{"formula": "gas-phase dissociative ionization e⁻ + GaCpMe → GaCp + CH3⁺ + 2 e⁻", "xc": "PBE0-D3(BJ)//ωB97X-D3(BJ)", "remark": "not checked against measurements", "0 K thermochemical limit for the reaction [eV]": 10.31}
{"formula": "gas-phase ion-pair formation e⁻ + Al(SiMe3)Cl2 → Al(SiMe3)Cl⁺ (rearranged) + Cl⁻ + e⁻", "xc": "PBE0-D3(BJ)//ωB97X-D3(BJ)", "remark": "not checked against measurements", "0 K thermochemical limit for the reaction [eV]": 7.47}